We ran r²SCAN on Au4Ga4Sn3 (space group Immm, orthorhombic) and found that its dNN(Au–Ga) is 2.60 Å, its dNN(Au–Sn) is 2.94 Å and its nearest-neighbour spacing d(Sn–Sn) is 3.04 Å.
We ran r²SCAN on Sr3Al2 (space group Cmmm, orthorhombic) and found that its ħω_p is 2.52 eV, its vF,rms is 3.16 ×10⁵ m/s, its bulk resistivity × electron mean free path is 26.8 ×10⁻¹⁶ Ω m², its lowest Drude plasma frequency is 2.23 eV, its Drude plasma energy (maximum over directions) is 2.66 eV and its resistivity–mean free path product along the best axis is 23.0 ×10⁻¹⁶ Ω m².
We ran HSE on CrRhGeO6 (space group P4_2nm, tetragonal) and found that its calculated bandgap energy is 0.09 eV.
When K4SnSe4 (space group Pnma) is calculated with r²SCAN+rVV10, the pressure derivative of the band gap is -20.9 meV/GPa, the calculated band gap volume deformation potential is 0.33 eV, the calculated slope of the minimum direct gap vs. ln(V/V0) is 0.33 eV and the bulk modulus is 16.0 GPa.
When Cd2ZrF8·6H2O (space group C2/c, monoclinic) is calculated with r²SCAN+rVV10, the per-atom electron population of the occupied H(1s) states is 0.3, the mean energy of the filled hydrogen 1s states measured from the valence band edge is -6.29 eV, the per-atom electron population of the occupied F(2p) states is 5.6 and the mean energy of the filled fluorine 2p states measured from the valence band edge is -2.35 eV.
When BaAg4Sb2 (space group P42/mnm) is calculated with r²SCAN, the dNN(Ag–Sb) is 2.86 Å and the dNN(Ba–Sb) is 3.44 Å.
We ran r²SCAN on Y5Ru4Sn (space group P4/mmm) and found that its resistivity–mean free path product along the worst axis is 32.8 ×10⁻¹⁶ Ω m².
We ran r²SCAN+rVV10 on Pd4AuTe8 (space group R-3m, rhombohedral) and found that its atomic volume is 26.5 Å³ per atom.
We ran r²SCAN on Sr3In4Ga2 (space group C2/m, monoclinic) and found that its absorption cross section per unit volume of a small sphere in water from 400 to 700 nm is 14 μm²/μm³ and its absorption cross section per unit volume of a small sphere in water from 700 to 1350 nm is 4.4 μm²/μm³.
We ran r²SCAN+U on NaLi3NiTeO6 (space group C2, monoclinic) and found that its E_above_hull is 31 meV per atom, its ρ_calc is 4.61 g/cm³ and its formation energy with SOC is -1.807 eV/atom.
We ran r²SCAN on CaLa2YRu (space group P4/mmm, tetragonal) and found that its electric field gradient Vzz at Ca is 0.18 ×10²¹ V/m², its Ca-site field-gradient asymmetry parameter is 0.00, its magnitude of the Ca quadrupole coupling constant is 0.175 MHz, its position of the highest-frequency peak in the calcium NQR spectrum is 0.038 MHz, its electric field gradient Vzz at La is -3.50 ×10²¹ V/m² and its La-site field-gradient asymmetry parameter is 0.75.
When La5YSe6 (space group C2/m, monoclinic) is calculated with r²SCAN+rVV10, the shear modulus μ is 34.4 GPa, the Young's modulus is 89.9 GPa, the ν is 0.31, the ρ_calc is 6.37 g/cm³, the bulk modulus is 77.4 GPa and the elastic anisotropy (universal index) is 4.0.